{"compound": "Co1 V1", "space_group": "Pm-3m", "system": "uniaxial strain ∥ [111]: +3%", "method": "PBEsol", "orbital moment m_orb of the most strongly magnetic element [μ_B]": 0.038, "total energy per atom referenced to zero strain [meV/atom]": 8.223, "uniaxial normal stress (compression negative) [GPa]": 7.437}
{"compound": "Bi1 Ni1 Pd6", "space_group": "P4/mmm", "system": "uniaxial strain ∥ [001]: +2%", "method": "r2SCAN", "remark": "doubtful", "orbital moment m_orb of the most strongly magnetic element [μ_B]": 0.062, "total energy per atom referenced to zero strain [meV/atom]": 1.135, "uniaxial normal stress (compression negative) [GPa]": 1.256}
{"compound": "Mn1 Ni2 Ta1", "space_group": "I4/mmm", "system": "cell parameters taken from TaMnPt2", "method": "PBEsol", "orbital moment m_orb of the most strongly magnetic element [μ_B]": 0.000}
{"compound": "Co1 Cu1 Ir1 Ti1", "space_group": "Pmmm", "method": "LDA", "orbital moment m_orb of the most strongly magnetic element [μ_B]": 0.075}